Computed values

HSE06 on r²SCAN geometries run on Si3N4 (trisilicon tetranitride) (space group P63/m, No. 176), beta-Si3N4 lattice, stretched by the same strain along two orthogonal axes in (11-20), thickness free to change (remark: past the first instability in r2SCAN; on a coarse k-mesh that may miss the band edges) finished: band gap (at r2SCAN's highest stress) = 1.60 eV
HSE06 ΔSCF on r²SCAN+rVV10 geometries run on clean Si(100)-p(2×2) surface with asymmetric dimers, O atom (bonded to 2 Si of the surface) of reacted N2O (split into N2 (with no bond to the surface) and O (on Si)), areal coverage of 0.85 per square nanometer (remark: not checked against measurements; other products may be lower) finished: core-level O 1s binding-energy shift (relative to O bonded to N in gaseous N2O) = -5.53 eV
ωB97M-V//r²SCAN+rVV10 run on a-SiO2 with 4.1 OH/nm², etch step (*O)3Si(OH) + HF(g) + NH3(g) → (*O)2SiF(OH) + *OH + NH3(g) (HF breaking the Si-O back bond, with NH3 as the proton's relay), one Si at the site coordinated before the step to O at 1.60, 1.63, 1.64 and 1.64 Å, 1.45 nm² simulation cell (remark: r2SCAN+rVV10 missed its lab check on barriers; a higher saddle may lie on the way; one patch of a glass that a learned potential made; one site of one small amorphous model; the saddle covers only a later part of the step; the saddle covers only part of the step; the surface is metastable, as it has a lower form) finished: reverse barrier (from the adsorbed products) = 0.62 eV
r²SCAN+rVV10 run on T-phase (P42/nmc) HfO2 (101) film with 6 layers of metal ions and vacuum on both sides, indices defined for lattice constants 3.6, 3.6, 5.2 Å, nothing adsorbed (remark: not checked against measurements) finished: effective coordination number in cation layer 1 (counted from the surface, mean of both faces) = 6.2, effective coordination number in cation layer 2 (counted from the surface, mean of both faces) = 7.0, effective coordination number in cation layer 3 (counted from the surface, mean of both faces) = 6.9
r²SCAN + a Boltzmann size-effect model run on Pd5ZnP (space group P4/mmm, No. 123), (110)-oriented single crystal, current direction [1-10], completely diffuse boundary scattering at the surfaces (remark: not checked against measurements; its bulk resistivity comes from a calculation that missed its lab check) finished: thin-film resistivity at 295 K (5 nm thick) = 36.2 μΩ cm, thin-film resistivity at 295 K (10 nm thick) = 24.7 μΩ cm, thin-film resistivity at 295 K (20 nm thick) = 18.6 μΩ cm
one-shot HSE06 on r²SCAN+rVV10 orbitals and geometries run on free-standing SnO2(101) thin film (rutile, P42/mnm, 6 cation layers), clean slab (remark: not checked against measurements; a one-shot gap may be too wide; the k-mesh can miss a band edge) finished: electron affinity (mean of both faces) = 6.02 eV, theoretical band gap (counting any surface states) = 2.37 eV
optB88-vdW//rev-vdW-DF2 run on bond scission of adsorbed CH3CH(CH3)O that gives CH3C(CH3)O* and H* on iridium (111) (remark: the same calculation in rev-vdW-DF2 missed its lab check) finished: activation barrier from the adsorbed reactant = 0.28 eV
r²SCAN molecular dynamics run on clean W(110) + 10.6 Cl/nm², recoil ejection of Cl from the surface, 3.765 eV primary knock-on atom Cl in the topmost position, 1 Cl–W bond to the slab, directed along the normal toward vacuum, 0.85 nm² cell, 0 K, one simulation (remark: the fragment may still share charge with the slab where its flight was stopped) finished: force pulling the Cl back (at 13.37 fs) = 1.65 eV/Å, force pulling the Cl back (at 25.01 fs) = 1.47 eV/Å, force pulling the Cl back (at 41.28 fs) = 1.10 eV/Å, force pulling the Cl back (at 57.19 fs) = 0.76 eV/Å, force pulling the Cl back (at 79.39 fs) = 0.48 eV/Å, force pulling the Cl back (at 104.7 fs) = 0.28 eV/Å
RPBE run on Li2PdIn (space group F-43m, No. 216) finished: lattice constant a = 6.4901 Å
r²SCAN+rVV10 run on organosilicate glass (SiCOH) with two methyl groups to three Si (modelled as Si27C18O45H54), one N2 molecule, at one cell's bottleneck, centred 2 Å from the nearest atom of the undisturbed glass, closest contact N to H 2.61 Å, at the transition state (remark: the glass is a bond-switching model; the top is approximate, as no saddle converged) finished: harmonic wavenumber of the guest with the glass held still (highest mode) = 2490 cm-1, harmonic wavenumber of the guest with the glass held still (2nd highest mode) = 140 cm-1, harmonic wavenumber of the guest with the glass held still (3rd highest mode) = 120 cm-1, harmonic wavenumber of the guest with the glass held still (4th highest mode) = 100 cm-1, harmonic wavenumber of the guest with the glass held still (5th highest mode) = 90 cm-1
HSE06 + Boltzmann transport with a constant relaxation time run on YRhB4 (space group Pbam, No. 55), r2SCAN-optimized geometry with lattice parameters c < a < b (remark: the same calculation in r2SCAN missed its lab check on Hall coefficients for a constant mean free path; the mean Hall coefficient's sign depends on the scattering that is assumed) finished: ordinary weak-field Hall coefficient at 295 K (negative if electron-like) (field along a) = 3.20 ×10⁻¹⁰ m³/C, ordinary weak-field Hall coefficient at 295 K (negative if electron-like) (field along b) = 8.29 ×10⁻¹⁰ m³/C, ordinary weak-field Hall coefficient at 295 K (negative if electron-like) (field along c) = -4.20 ×10⁻¹⁰ m³/C, ordinary weak-field Hall coefficient at 295 K (negative if electron-like) (averaged over directions) = 2.43 ×10⁻¹⁰ m³/C
ωB97X-D3(BJ) run on transition state of the gas-phase oxygen transfer MoOF4 + CO → MoF4 + CO2, S = 1 pathway finished: Mo-O distance (breaking bond) = 1.86 Å, Mo-O Mayer bond order (breaking bond) = 1.04, C-O distance (forming bond) = 1.95 Å, C-O Mayer bond order (forming bond) = 0.28
RPBE//rev-vdW-DF2 run on reaction MoO2(CH3C(O)CHC(CH2)O)(acac)* → MoO2(acac)* + CH3C(O)CHC(CH2)O* on Mo(321), acac: acetylacetonate (remark: this method puts whole depositions too far uphill) finished: reaction energy (each species adsorbed separately) = -1.26 eV
r²SCAN+rVV10 run on short-circuited IrAl/BaTiO3/IrAl (001) heterostructure with Ir-terminated IrAl and with BaTiO3 in the tetragonal P4mm phase, 17 cation planes thick, ending in TiO2, CsCl-type IrAl strained to fit the film, abrupt single-domain model, at the interface that the polarization points toward (remark: not checked against measurements; the electrode is strained by up to 6.2%) finished: areal density of contacts from the film's O to the electrode's Ir = 12.7 per nm², shortest length of contacts from the film's O to the electrode's Ir = 2.09 Å, mean length of contacts from the film's O to the electrode's Ir = 2.09 Å, areal density of contacts from the film's Ti to the electrode's Ir = 25.4 per nm², shortest length of contacts from the film's Ti to the electrode's Ir = 2.79 Å, mean length of contacts from the film's Ti to the electrode's Ir = 2.79 Å
PBEsol run on a 3-atom Mo cluster on bare RuO2(110), lowest form found, unreacted with the surface (remark: the same calculation in r2SCAN+rVV10 missed its lab check; includes a change of the slab's own moment; rests on an intact structure that is metastable against reacting with the surface; the slab's magnetism may be an artefact) finished: binding energy per atom against isolated adatoms (positive if bound) = 0.92 eV
HSE06 run on polar orthorhombic (Pca21) Hf0.5Zr0.5O2 with Ge on 6.25% of the cation sites and uncompensated vacancies on 3.12% of the O sites, stress-free, one quasi-random Hf15Zr15Ge2O62 cell (remark: not checked against measurements) finished: Hill bulk modulus = 179 GPa, Hill shear modulus = 98 GPa